Computed values

Within RPBE//r2SCAN+rVV10, the reaction Al(OCH3)3* → Al vacancy + Al(OCH3)3(g) at a top Al atom (originally bonded to 4 F and 2 O) on amorphous-phase AlOF (1.39 nm² supercell with the surface rebuilt) (remark: not checked against measurements; one site of one small amorphous model) is found to have an energy cost of releasing the etch product from the surface into the gas phase of 3.50 eV.